Na3GdMn3O3(AsO4)3 (P6_3/m, No. 176) by r2SCAN+U => conduction-band effective mass parallel to the ab plane 4.9 m_e, electron effective mass along c 1.5 m_e
ScMo2Al (F-43m) by r²SCAN => scandium 3d density of states at the Fermi energy per eV per scandium atom 0.028, molybdenum 4d density of states at the Fermi energy per eV per molybdenum atom 0.059, aluminum 3p density of states at the Fermi energy per eV per aluminum atom 0.016
LaScSb2 (R-3m) by r2SCAN+rVV10 => electric field gradient Vzz at La 1.38 ×10²¹ V/m², EFG asymmetry (La) 0.00, magnitude of e²qQ/h at the La site 6.88 MHz, highest La NQR frequency 1.47 MHz, electric field gradient Vzz at Sc -0.08 ×10²¹ V/m², EFG asymmetry (Sc) 0.00
YCuP2 (Fmm2, No. 42) by r²SCAN => mean net atomic charge of Y from Bader analysis 1.79 e, mean net atomic charge of Cu from Bader analysis 0.18 e, mean net atomic charge of P from Bader analysis -0.98 e
GdCu4Tl (F-43m, No. 216) by r²SCAN => EFG asymmetry (Tl) 0.25
La2HgGe2 (P4/mbm, No. 127) by r²SCAN => mean net atomic charge of La from Bader analysis 1.46 e, mean net atomic charge of Hg from Bader analysis -0.74 e, mean net atomic charge of Ge from Bader analysis -1.09 e
KAgCl2 (Cmcm, No. 63) by r2SCAN+rVV10 => E_hull 34 meV per atom, cohesive energy 3.13 eV per atom, mass density 3.39 g cm⁻³
PrCoGe2 (Cmcm) by r²SCAN (remark: 4f moments left out) => d ln M/d ln V 11.1, bulk modulus 92.0 GPa
Hf2NbAg (P4/mmm, No. 123) by r²SCAN (remark: elastically unstable) => second-order elastic constant C11 141 GPa, second-order elastic constant C12 144 GPa, second-order elastic constant C13 106 GPa, second-order elastic constant C33 130 GPa, second-order elastic constant C44 67.2 GPa, second-order elastic constant C66 50.8 GPa
Hf2IrCu (P4/mmm) by r²SCAN => spectral extent of optical hyperbolicity 0.00 eV, average interband contribution to Im(ε) in the 800–2500 nm range 33
C5H7N3O3 (P2_1/c, No. 14) by r2SCAN+rVV10 shifted to the HSE06 gap => threshold energy for direct absorption of 1 per micrometer 4.68 eV, calculated E_onset − Eg 0.08 eV, threshold energy for direct absorption of 10 per micrometer 4.74 eV, direct absorption coefficient at 589 nm 0.00 per μm, theoretical maximum power conversion efficiency of a 0.5 μm thick solar cell from direct absorption 0.0 %
La3MgO (Pm-3m, No. 221) by r2SCAN+rVV10 => N(EF) 0.70 per eV per atom